Simulation summary

crystal; space group; case; method; remark; result
a-In-Ga-O (cation ratio In:Ga = 2:1); -; "O atom (neighbours Ga at 1.93 Å (which has 5 O), In at 2.13 Å (5 O), In at 2.14 Å (5 O); 2.8 Å from the defect) at an O vacancy (charge 0; the missing O was bonded to 2 In and 1 Ga; nearest metals Ga at 1.7 Å, In at 1.9 Å, In at 2.4 Å, In at 3.0 Å and Ga at 3.1 Å)"; HSE06 ΔSCF on r2SCAN geometries; "not checked against measurements; a learned potential made the glass"; core-electron binding energy shift ΔCEBE of O 1s from the O mean in the defect-free film -0.29 eV
amorphous InGaZnO_x (In/Ga/Zn molar ratio 4/2/3); -; "Ga atom (with a share of the trapped electrons; neighbours O at 1.84, 1.90 and 2.02 Å; nearest metal Zn at 2.50 Å; 1.49 Å from the defect) at an O vacancy (charge 0; the missing O was bonded to 1 In, 1 Ga and 2 Zn; nearest metals Ga at 1.5 Å, Zn at 1.7 Å, Zn at 2.1 Å, In at 2.4 Å and Zn at 3.4 Å)"; r2SCAN ΔSCF; "not checked against measurements; a learned potential made the glass"; core-electron binding energy shift ΔCEBE of Ga 2p from the Ga mean in the defect-free film -0.45 eV
ferroelectric o-phase (Pca21) ZrO2 (001) layer between two grounded Ti-terminated TiN (111) contacts; -; 8 cation planes thick, rock-salt TiN strained to fit the film, abrupt single-domain model, polarization counted from cubic fluorite, with 1/2 O removed and 1/2 F added for each outermost cation at its top interface, polarized away from the top interface; PBEsol on r2SCAN+rVV10 geometries; "not checked against measurements; includes any change in the interface's reconstruction"; energy change from the stoichiometric interface (relative to O2 and F2 at 0 K, uncorrected) 0.93 eV per O replaced
diffusion of the interstitial B along the Σ3 (112)[1-10] symmetric tilt grain boundary in CsCl-type RuAl; -; -; DFT-r2SCAN; not checked against measurements; "migration energy along [1-10] 1.89 eV; migration energy along [11-1] 2.62 eV; migration barrier along the easiest direction, referenced to bulk 0.51 eV; migration barrier in the easiest direction minus the bulk's, plus the segregation energy -0.83 eV"
amorphous InGaZnO4 quenched at 3 K/ps; -; "Ga atom (bonded to 4 O; 2.93 Å from the defect) at interstitial H (charge -1; as H on metal; nearest metals In at 1.8 Å, Zn at 2.5 Å, Ga at 2.9 Å, In at 3.1 Å and Ga at 3.1 Å)"; HSE06 on r2SCAN geometries; "such values missed their lab check; a learned potential made the glass; usually not the lowest form at this charge; includes a lasting rearrangement of the glass"; ⁷¹Ga NMR quadrupolar coupling parameter C_Q 12.1 MHz
half-cell reaction [WO2Cl2(OH)(H2O)]⁻(aq) + H⁺(aq) + e⁻ ⇌ [WOCl2(OH)2(H2O)]⁻(aq); -; -; ωB97M-V/SMD//B3LYP-D4 with no outer waters; "this method missed its lab check; the method's mean absolute error on like measurements is 0.49 V"; standard redox potential (vs. SHE) -0.09 V
ZrSSe(Se-Zr-S)/GaSe in AbbA AcB stacking, ZrSSe on top and its atoms listed from the bottom; -; stacking notation starts at the bottom, capitals mark anions, common in-plane lattice imposed on the layers; HSE06-D3(BJ) on r2SCAN+rVV10 geometries; "not checked against measurements; sensitive to the layer spacing, which this method didn't relax"; stacking energy relative to AbbA BaC 98.23 meV per unit cell
4H-SiC; -; substitutional Cd impurity at the C site, 4H crystal, h site of the C sublattice, uncharged defect, spin 2S = 2; DFT-r2SCAN; -; "d(Cd–Si) to the closest Si atom 2.25 angstrom; bond-stretching force constant k between Cd and its nearest Si neighbor 15.2 eV/Å²; cadmium–silicon separation for the 2nd through 4th closest neighboring silicon atoms 2.29 angstrom; k_stretch(Cd–Si) for the 2nd–4th closest Si atoms to Cd 12.5 eV/Å²"
single Sb adatom at a close-packed step of Pt(100); -; -; DFT-PBEsol; -; adatom energy at the step bottom relative to the terrace 0.073 eV
amorphous In-Ga-Zn oxide (In:Ga:Zn = 2:1:3); -; "In atom (bonded to 5 O; 2.96 Å from the defect) at an O vacancy with one H 3.7 Å away (charge +1; as H on metal; the missing O was bonded to 3 In and 2 Zn; the metals nearest to the vacant site are Zn at 2.2 Å, In at 2.2 Å, In at 2.3 Å, In at 2.5 Å and Zn at 2.5 Å)"; DFT-r2SCAN; "not checked against measurements; a learned potential made the glass; without the cell's charged background, about 0.2 eV higher per unit of positive charge; with the core hole its sign may differ"; "initial-state In 1s core-level shift (CLS) from the mean In binding energy in the defect-free film 0.17 eV; In 1s binding energy shift without final-state effects, relative to the same atom in the absence of the defect -0.05 eV"
MoP; P-6m2, #187; N(i) diffusion, highest-energy transition state of 3D migration, N with 1 P and 1 Mo neighbors, host P off-site; DFT-r2SCAN; -; "nearest N–P separation 1.58 angstrom; nearest N–Mo separation 1.91 angstrom; off-centre distance of nitrogen from the closest ideal phosphorus site (vacated) 0.79 angstrom; site-to-site distance d for the N jump 1.27 angstrom"
InAs (space group F-43m) doped with 2.8×10²⁰ cm⁻³ Ca occupying 1.56% of the In sublattice; -; periodic impurity array (q = 0), undoped r2SCAN+rVV10 latt. params., w/o SOC; DFT-r2SCAN; not checked against measurements; "Fermi-surface band velocity as a fraction of the undoped band's, corrected for folding by the dopant superlattice 0.90; spectral weight of the unfolded band at the Fermi surface 93 %; fraction of the band's weight on calcium at the Fermi surface 1.4 %; fraction of the band on the replaced host atom prior to doping, at the Fermi surface 0.4 %"
aqueous cleavage of the Si-O bond of Si(OH)3-OB(OH)2 (a cluster model of borosilicate glass) by HO2⁻ (keeping its O-O bond); -; with 3 extra explicit water molecules and 1 M etchant, via an associative route; ωB97M-V/C-PCM//B3LYP-D4; this method missed its lab check; "largest free energy barrier at 25 °C measured from the reactants or any preceding minimum 47.5 kJ/mol; log10 of the Eyring rate constant per bond (s⁻¹) at 25 °C and 1 M etchant 4.5"
surface-hydroxylated m-ZrO2(001) (7.5 OH_br/nm²); -; "Al atom (in CH3AlCl; bonded to C and Cl, and to 3 O of the surface) of the adsorbed product of the step O-H* + AlMe2Cl → O-AlMeCl* + CH4, adsorbate coverage of 0.93 per nm²"; r2SCAN on r2SCAN+rVV10 geometries; the product may have lower forms; "Q_Bader of Al (ground state) 2.42 e; atoms-in-molecules (AIM) charge on Al with the core vacancy present and its charge counted 2.67 e; Bader electrons gained by the adsorbate upon core-hole creation (overestimates the charge transfer) 0.34"
zircon-type HfSiO4; -; O vacancy complexed with Si on the Hf site, charge -2, C1 symmetry, atom: the defect's Si, with 3 O as neighbours; PBEsol at r2SCAN's lattice; -; Einstein frequency along the stiffest axis (all other atoms fixed) 284 1/cm
amorphous InGaZnO_x (In/Ga/Zn molar ratio 1/3/2); -; "O atom (bonded to 2 Ga and 2 Zn; to 1 In, 2 Ga and 1 Zn without the defect; 3.08 Å from the defect) at interstitial H (charge -1; as H on metal; nearest metals In at 1.8 Å, In at 2.3 Å, Ga at 2.4 Å, Ga at 2.7 Å and Ga at 3.1 Å)"; HSE06 on r2SCAN geometries; "such values missed their lab check; a learned potential made the glass; usually not the lowest form at this charge; includes a lasting rearrangement of the glass"; ¹⁷O quadrupolar coupling constant C_Q -3.57 MHz
wurtzite AlN; -; H at an interstitial site complexed with a substitutional Li impurity at the Al site, charge +1, spin 1, about Cs symmetry, nucleus: Al with 4 N at 1.87 to 1.90 Å, 1.9 Å from the atom with the most spin, mean of 4 alike; DFT-HSE06; "the ground state is unsure; the isotropic part lacks core polarization"; "isotropic ²⁷Al HFCC -13.9 MHz; ²⁷Al anisotropic hyperfine constant b (A∥ = a + 2b) 0.54 MHz"
Al0.75Sc0.25N, layered hexagonal, buckling suppressed by constraint, cation-site dopants Ca (8.33%) and Ti (8.33%); -; stress-free, Al28Sc12Ti4Ca4N48 SQS supercell, one configuration; r2SCAN+rVV10; -; "effective coordination number of calcium 4.9; mean bond length around Ca 2.257 angstrom; effective coordination number of nitrogen 4.4; mean bond length around N 2.020 angstrom"
alpha-quartz SiO2; -; H at an interstitial site complexed with a substitutional Sn impurity at the Si site, overall spin moment 0 μB when the defect charge is +1, 1 μB when it is 0; DFT-r2SCAN; such barriers missed their lab check, and real ones can be far lower; "classical barrier to hole trapping by the defect in charge state 0, from configuration-coordinate curves 0.53 eV; Eb (Marcus), hole capture, q = 0 0.28 eV"
NiCl2 + AlI3 → NiClI + AlClI2 (gas-phase ligand exchange); -; -; PW6B95-D3(BJ)//ωB97X-D3(BJ); not checked against measurements; enthalpy change of the reaction at 298 K -28.5 kJ/mol
Ti5Si3; P63/mcm; S trapped at a vacancy of Si, S next to 9 Ti and 2 Si; PBEsol on rescaled r2SCAN geometries; not checked against measurements; "vacancy trapping energy of interstitial sulfur neglecting zero-point energy (positive when trapping is favorable) 1.73 eV; S–vacancy binding energy (relative to interstitial S, positive for attraction, with r2SCAN ZPE correction) 1.74 eV"
amorphous InGaZnO_x (In/Ga/Zn molar ratio 3/1/2); -; "O atom (bonded to 4 In; 2.61 Å from the defect) at an O vacancy with one H 2.3 Å away (charge -1; as H on metal; the missing O was bonded to 3 In and 1 Ga; the metals nearest to the vacant site are Ga at 1.8 Å, In at 2.1 Å, In at 2.3 Å, In at 2.7 Å and Zn at 3.0 Å)"; DFT-r2SCAN; "such values missed their lab check; a learned potential made the glass; the structure isn't a minimum in HSE06; it may ionize in a larger cell; metals trap two of the electrons, and in HSE06 such forms are almost never as stable as charge +1"; "¹⁷O quadrupolar coupling constant C_Q 1.37 MHz; electric field gradient asymmetry parameter 0.26"
Al(CH3)2Cl(ads) → Al(CH3)Cl(ads) + CH3(ads) on Al3Sc(111) (Al/Sc termination, Al precoverage 16.4 nm⁻²); -; slab area 1.16 × 10⁻¹⁴ cm² per cell; harmonic transition-state theory on rev-vdW-DF2; "this method missed its lab check on clean surfaces' barriers; the saddle has no imaginary mode on a rigid slab; the surface itself rearranges; may be too fast, as any rise to the separated fragments isn't counted"; log10 γ at 300 °C, γ = reaction probability per gas-surface collision 0.0
a Si vacancy near the interface of SiO2 on 4H-SiC(1-100); -; 0.2 Å into the 4H-SiC from interface 2, at a site bonded to 3 C + 1 O; DFT-HSE06; "one site in one model; one charge is only metastable; this method missed its lab check"; "ε_vert(-2 → -3) − E_VBM of 4H-SiC 3.55 eV; lattice relaxation energy following the vertical -2 → -3 transition 0.40 eV; ε_vert(-3 → -2) − E_VBM of 4H-SiC 2.65 eV; lattice relaxation energy following the vertical -3 → -2 transition 0.50 eV; mass-weighted atomic displacement on charge capture or emission, ΔQ (-2/-3) 2.2 amu^½ Å"
Al diffusion in bulk hcp Ru; -; -; DFT-PBEsol; the same calculation in r2SCAN missed its lab check; Em of the Al–vacancy complex on Ru sites 2.23 eV
amorphous Si3N4 with 4.3 NH2/nm² and 4.3 NH/nm²; -; band of the antisymmetric N-H stretch of weakly hydrogen-bonded NH2 bonded to Si (one mode per cell) at the reacting site after the step N-H* + Hf(NMe2)4 → N-Hf(NMe2)3* + HNMe2, computational cell 1.2 nm² in area; r2SCAN+rVV10; "not checked against measurements; one small patch, and a learned potential made the glass; the product may have lower forms"; IIR per cell (E ⊥ surface) 1.9 km/mol
theta-Al2O3; -; Al vacancy complexed with a substitutional Ga impurity at the Al site, charge -2, spin 1/2, on the Al site with 4 O at a mean 1.77 Å and the Al site with 4 O at a mean 1.77 Å, about C1 symmetry, nucleus: Ga with 4 O at 1.82 to 1.88 Å, part of the defect, 6.04 Å from the atom with the most spin; PBEsol on HSE06 geometries; -; "⁶⁹Ga quadrupole coupling constant 19.6 MHz; Voronoi spin population of the atom 0.000 electrons"
As2Se3 in non-crystalline form; -; one CH4 molecule, most stable site in a single supercell, center 3.05 Å from the nearest unperturbed host atom, shortest guest–host distance d(H–As) = 2.98 Å, static; r2SCAN+rVV10; a learned potential made the glass; "sum of the net Bader charges of the molecule's atoms -0.03 e; greatest distance between bonded atoms of the molecule 1.094 angstrom; greatest distance moved by any atom of the glass 0.99 angstrom; E_strain (glass) 0.12 eV"
a-Ga-Zn-O (cation ratio Ga:Zn = 5:1); -; "Ga atom (bonded to 4 O; 3.59 Å from the defect) at an O vacancy (charge 0; the missing O was bonded to 2 Ga and 1 Zn; nearest metals Ga at 1.4 Å, Ga at 1.6 Å, Zn at 2.3 Å, Ga at 2.8 Å and Ga at 3.2 Å)"; HSE06 on r2SCAN geometries; "such values missed their lab check; a learned potential made the glass"; ⁷¹Ga NMR quadrupolar coupling parameter C_Q -8.3 MHz
rutile GeO2; P42/mnm, #136; substitutional C impurity at the O site, q = -1, 1 unpaired spin; DFT-r2SCAN; -; "on-site IFC of C (softest axis) 7.9 eV/Å²; C self-force constant in the principal direction of intermediate stiffness 29.1 eV/Å²; maximum principal value of the onsite force-constant tensor Φii of the carbon atom 44.1 eV/Å²"
outward migration of atomic fluorine at the scandium-terminated (010) surface of ScSi; -; c shortest, b longest, most weakly held atom of an adsorbed F layer, 10.3 atoms per nm² (6 per cell), remainder left on the surface, deeper minimum (2.15–4.3 Å) to shallower minimum (≤ 2.15 Å), both lowest-energy sites; r2SCAN+rVV10 on rescaled rev-vdW-DF2 geometries; "not checked against measurements; a whole plane shifted sideways, so it may depend on the slab's size; the saddle leads to a state with a displaced host atom; the saddle leads to a state with another adatom moved"; zero-point-exclusive overall barrier height 1.49 eV
missing O atom near the interface of amorphous ZrO2 with amorphous SiO2; -; interface 2, depth 1.4 Å into a-SiO2, CN(Si) = 2, CN(Zr) = 1; DFT-HSE06; "one site in one model; this method missed its lab check"; isotropic hyperfine coupling constant A_iso of the 91Zr nucleus with the most spin density, charge state -1 49.2 MHz